HSE06 hybrid DFT gives 1T-zirconium disulfide (P-3m1, No. 164) a calculated electronic band gap of 1.88 eV. In the lab, it shows a band gap of 1.82 eV. r2SCAN meta-GGA predicts that CsRbAu (Pnma) has a magnetic moment of 0.00 μ_B/atom. HSE06 hybrid DFT predicts that GeCl2 (P41212) has a calculated minimum direct band gap of 3.23 eV. r2SCAN meta-GGA predicts that LiSrF3 (Pm-3m, No. 221) has a r2SCAN electronic dielectric constant of 2.33.